Computed values

Within r2SCAN+rVV10, the reaction Al(CH3)3(g) → Al(CH3)2* + CH3* (dissociative adsorption; Al(CH3)2 goes to the As atom and CH3 to the Ga atom) at two bonded surface atoms (bare Ga and bare As) on bare A face of GaAs(111) reconstructed with 2×2 periodicity (1.66 nm² cell) is found to have a bond distance of the new Al-As bond in the product state of 2.52 Å and a bond distance of the new C-Ga bond in the product state of 1.98 Å.